Computed values

HSE06 on r2SCAN geometries gives a Zn atom (bonded to 4 O; 3.43 Å from the defect) at an O vacancy with one H 2.5 Å away (charge -1; as H on metal; the missing O was bonded to 2 Ga and 1 Zn; the metals nearest to the vacant site are Ga at 1.4 Å, Zn at 1.6 Å, Ga at 2.9 Å, Ga at 3.4 Å and Zn at 3.4 Å) in amorphous In-Ga-Zn oxide (In:Ga:Zn = 2:3:1) (remark: such values missed their lab check; a learned potential made the glass; metals trap two of the electrons, and in HSE06 such forms are almost never as stable as charge +1; the sign means little, as η is near 1) a quadrupole coupling C_Q of ⁶⁷Zn of 21.7 MHz.
HSE06 on r2SCAN geometries gives a Zn atom (bonded to 4 O; 2.59 Å from the defect) at interstitial H (charge +1; as a hydroxyl; nearest metals Ga at 2.5 Å, Zn at 2.6 Å, Ga at 2.7 Å, In at 2.7 Å and In at 2.8 Å) in amorphous 1:1:2 indium-gallium-zinc oxide (remark: such values missed their lab check; a learned potential made the glass; includes a lasting rearrangement of the glass) a quadrupole coupling C_Q of ⁶⁷Zn of -24.7 MHz.